At the HSE06 at r2SCAN's lattice level, a nitrogen antisite on the boron site (N<sub>B</sub>) in zincblende BN (trigonal C_3v center, charge q = 0) shows an average distance between the defect N atom and 3 neighboring N atoms of 1.431 Å.